Computed values

At the HSE06+D3(BJ) level, monoclinic Zr2TaSe4STe [Cm, No. 8] shows a volume per atom of 22.9 Å^3/atom.
According to LDA, Ni substituting for Cu in Ti3Cu2O [P4132] (1 in 8) (remark: doubtful: it includes the strain energy of another functional's geometry) has an energy of substitution of -0.40 eV.
According to r²SCAN, the (010) surface of orthorhombic yttrium scandium germanide YScGe2 [Pmc21, No. 26] (16.7 Å film) has an E_vac − E_F of 3.52 eV.
At the HSE06 level, the (010) surface of Ni2CuAl4 [Amm2] (6.9 Å film) shows an E_vac − E_F of 4.13 eV.
At the HSE06 level, the (001) surface of monoclinic titanium tantalum oxide TiTaO4 [P2/c, No. 13] (10.0 Å film) shows a magnetic moment per atom of 0.17 Bohr magnetons per atom.
According to rMS-RPBEl, Fe substituting for Ni in MgNiSi3 [C2/m] (1 in 10) (remark: doubtful: it includes the strain energy of another functional's geometry) has an energy of substitution of 0.42 eV.
According to r²SCAN, the (101) surface of CaSc2In3 [P4/mmm] (13.6 Å film) has an E_vac − E_F of 3.48 eV.
At the HSE06 level, a slab model of the (101) surface of Pt4AgCu5 intermetallic (about 8 Å thick ({501} on the underlying tetragonal axes), with Co for the outermost Cu) shows a calculated band-gap energy of 0.00 eV.
At the HSE12+SOC level, the (10-10) surface of trigonal barium magnesium fluoride Ba2MgF6 [P-3m1, No. 164] (14.9 Å film) shows a calculated minimum direct band gap of 7.287 eV.
At the AM05 level, Au substituting for P in Mg2PN3 [Cmc21] (1 in 6) (remark: doubtful: the moment doesn't fit the electron count, so bands are partly filled on this k-mesh) shows a net spin magnetisation per cell of 1.846 μB and a max. atomic spin moment m_s of 0.300 μB.
At the r²SCAN level, a substitutional Hf impurity at the vanadium site in tetragonal VRu2Zn intermetallic [P4/mmm, No. 123] (25% Hf) shows a cell parameter a of 3.050 Å, a unit-cell parameter c of 5.913 Å, a ⟨d_NN⟩ (dopant site, 8-fold coordination) of 2.671 Å and an atomic volume change ΔΩ/Ω_0 of 3.375 %.
According to r²SCAN, a substitutional Mg impurity at the In site (site 1 of 2) in hexagonal Au13In3 intermetallic [P-6m2, No. 187] (1 in 6) (remark: doubtful) has a DOS within ~0.4 eV of E_F of 0.274 states/eV per atom.
According to TASK, tetragonal Cs2CaCl2I2 [I4/mmm, No. 139] has a calculated band-gap energy of 6.14 eV.
According to PET-OMat-S (machine-learned potential), a substitutional Co impurity at the Rh site (site 2 of 2) in orthorhombic NbRh intermetallic [Pmma, No. 51] (1 in 12) has an energy of substitution of 0.83 eV.
According to MACE-MPA-0 (machine-learned potential), Hg substituting for In in zinc-blende InSb [F-43m] (1 in 16) has an energy of substitution of 0.43 eV.
According to r²SCAN, orthorhombic ordered Sc0.2In0.6Al0.2N [Imm2, No. 44] has a hole effective mass (harmonic mean over directions) of 0.732 m0.
According to MACE-MPA-0 (machine-learned potential), monoclinic ordered AgInSe1.5S0.5 [Pc, No. 7] has an aggregate shear-wave velocity V_S of 1.541 km s⁻¹ and a Debye temperature from elastic wave velocities of 169.7 K.
At the WC level, a neutral missing W atom in orthorhombic manganese tungstate (MnWO4) [Cmcm, No. 63] (36-atom cell) (remark: not the ground state) shows a net spin magnetisation per cell of 26 μB and a max. atomic spin moment m_s of 4.336 μB.
At the PET-OMat-S (machine-learned potential) level, orthorhombic TiRhCu intermetallic [Cmcm, No. 63] shows a volume per atom of 14.4 Å^3/atom.
According to LDA, neutral H at an interstitial site in tetragonal cesium copper fluoride CsCuF3 [I4/mcm, No. 140] (30-atom cell, from the pure elements) (remark: doubtful: it includes the strain energy of another functional's geometry) has a ΔE_f of -0.75 eV.
According to LDA, a two-dimensional structure of GeSbTe3 has a DOS within ~0.4 eV of E_F of 0.493 states/eV per atom.
At the r²SCAN level, S substituting for P in SrYPt2P2 [P-3m1] (1 in 8) shows a cell parameter a of 4.134 Å, a unit-cell parameter c of 8.286 Å, a ⟨d_NN⟩ (dopant site, 3-fold coordination) of 2.465 Å and an atomic volume change ΔΩ/Ω_0 of -0.262 %.
According to r²SCAN, the (010) surface of monoclinic ordered Hf0.5Ti0.5Ni [P21/m, No. 11] (9.9 Å film) has an avg. NN distance r_NN of 2.458 Å, a film thickness measured between the outermost atomic centers of 7.895 Å and a minimum nearest-neighbour distance of 2.382 Å.
According to AM05, a neutral missing H atom (next to 1 O) in monoclinic K2H6CoP2O8 [C2/m, No. 12] (38-atom cell) (remark: doubtful) has a calculated widest band gap in the vicinity of the Fermi level of 2.107 eV.
According to r²SCAN, the (10-10) surface of hexagonal gadolinium palladium antimonide GdPdSb [P63mc, No. 186] (7.9 Å film) has a magnetic moment per atom of 2.34 Bohr magnetons per atom.
According to optB88-vdW, the (100) surface of orthorhombic lanthanum yttrium phosphide LaY4P5 [Immm, No. 71] (8.0 Å film) has a DOS within ~0.2 eV of E_F of 0.123 states/eV per atom.
According to HSE06, a slab model of the (001) surface of calcium chromium oxide CaCrO3 (about 8 Å thick, with S for the outermost O) (remark: doubtful) has a calculated band-gap energy of 0.74 eV.
According to r²SCAN, tetragonal Y5CuIn4 intermetallic [P4/mmm, No. 123] has an enthalpy of formation of -0.55 eV/atom.
According to r2SCAN+SOC, tetragonal BaMgAg intermetallic [I4/mmm, No. 139] has a volume per atom of 31.7 Å^3/atom.
At the SOGGA level, monoclinic ordered Mg0.5Cd0.5Te0.25S0.75 [Cm, No. 8] (remark: doubtful) shows a hole effective mass (harmonic mean over directions) of 0.401 m0.
According to LDA, a substitutional P impurity at the Se site (site 1 of 2) in trigonal NbWS3Se [P3m1, No. 156] (12.5% P) (remark: doubtful: the cells may differ in a second way, such as a distortion that only some of them made, so their differences needn't come from the stated change) has a DOS within ~0.4 eV of E_F of 0.472 states/eV per atom.
According to HSE06, hexagonal scandium nickel silicide ScNi6Si6 [P6/mmm, No. 191] has a bulk modulus B of 185 GPa.